Computed values

InGaZnO₄ (amorphous, low density, 5.53 g/cm³), O vacancy holding one H (charge 0; as H on metal; the missing O was bonded to 1 In, 1 Ga and 2 Zn; nearest metals Ga at 1.9 Å, Zn at 2.0 Å, In at 2.2 Å, Zn at 2.7 Å and Ga at 3.5 Å) | r2SCAN (remark: not checked against measurements; a learned potential made the glass; it may ionize in a larger cell; this form is never the stable one in HSE06) | second-moment width √M_2 of the full In, Ga and H ESR hyperfine envelope: 674.3 mT | overall ESR hyperfine broadening from In, Ga and H nuclei (standard deviation σ, single dominant nucleus excluded): 25.8 mT | PR_spin (fraction of cell, ≈170 atoms): 0.030
ruthenium monoaluminide (Pm3̄m), Co diffusing by the vacancy mechanism, Al-site substitutional–vacancy pair, vacancy also on the Al site | optB86b-vdW on r2SCAN geometries (remark: not checked against measurements; an upper bound; activation energies built on it missed their lab check) | activation energy for migration in three dimensions: 2.94 eV | highest saddle-point energy for solute jumps, relative to the most stable solute–vacancy pair: 1.48 eV
clean Cu(111), HfCl4 adsorbed on a full inhibitor layer of 1-octanethiol (bound by OctSH → C8H17S* + ½ H2; 6.1 per nm²), less one molecule per cell,, simulation cell cross-section 1.48 nm² | transition-state theory on r2SCAN+rVV10 (remark: not checked against measurements; with estimated vibrations) | Arrhenius E_a for molecular desorption at 250 °C: 0.36 eV | log10 of the pre-exponential for desorption of the adsorbed molecule without reaction, in s⁻¹, at 250 °C: 16.5 | log10 of the molecular desorption rate constant in s⁻¹ at 150 °C: 12.1 | log10 of the molecular desorption rate constant in s⁻¹ at 250 °C: 13.0
clean Si(111)-2×2 with adatoms, reaction SiH3CH3(g) → SiH3* + CH3* (dissociative adsorption; SiH3 goes to the Si rest atom and CH3 to the Si adatom) at an adatom and the nearest rest atom (bare Si and bare Si), 1.54 nm² cell | transition-state theory on HSE06-D3(BJ)//r2SCAN+rVV10 (remark: r2SCAN+rVV10 missed its lab check on barriers) | lg(k/s⁻¹) for passage over the barrier from the adsorbed state at 800 °C: 5.3 | lg(k/s⁻¹) for passage over the barrier from the adsorbed state at 1000 °C: 6.1
the reaction CCCC* → 2 C2* on Ru/Si-terminated CsCl-type RuSi(110) | optB88-vdW//rev-vdW-DF2 (remark: not checked against measurements; the surface itself rearranges) | ΔE of reaction with adsorbates at infinite separation: 0.25 eV
O solute at the (112̄3)[11̄00] symmetrical tilt grain boundary in hcp Ru, on a Ru site at a distance of 0.6 Å from the grain boundary plane, 1 solute atom per 0.83 nm² of boundary | r2SCAN (remark: this method missed its lab check; the solute relaxes over 1 Å off that site) | ΔE_seg from a bulk Ru interstitial site (negative = attractive): -0.97 eV
amorphous SiO₂ slab bearing 4.1 OH per square nanometer of surface, band of the symmetric Si-O stretch of OH bonded to Si (mixed with the motion of the slab's own bonds; one mode per cell) at the reacting site after the step O-H* + SiMe3Cl → O-SiMe3* + HCl, supercell cross-section 1.5 nm² | PBEsol (remark: such values missed their lab check in r2SCAN+rVV10; one small patch, and a learned potential made the glass; the product may have lower forms) | harm. freq.: 877 cm^-1
monoclinic hafnium(IV) oxide, N substituting for O, q = +2, S = 1/2, 3-fold coordinated O site with a mean Hf–O distance of 2.08 Å, approximate C1 symmetry | HSE06 | N↑ − N↓ summed over all Hf atoms: 0.01 electrons | N↑ − N↓ summed over all N atoms: 0.78 electrons | N↑ − N↓ summed over all O atoms: 0.21 electrons